Ru in P63/mmc, interstitial H at the coherent twin boundary on (10-12) by r²SCAN (remark: not checked against measurements) => ΔE_seg, most favourable site in the fault, negative values favouring segregation -0.110 eV
silicon carbide (SiC) in P6₃mc, No. 186, Tl_Si at a triple Shockley stacking fault (3SSF) of type (5,3) on (0001), 4H polytype, Zhdanov numbers counted towards the Si face, charge -1 by r²SCAN (VASP) (remark: not checked against measurements; uncertain by about 0.01 eV from the potential step across the fault) => segregation energy (on the site nearest the fault plane, negative if bound, from the bulk's hexagonal site, from the side of the polar fault on which the guest's energy is lower) 0.136 eV, segregation energy (on the lowest site near the fault, negative if bound, from the bulk's hexagonal site, from the side of the polar fault on which the guest's energy is lower) 0.053 eV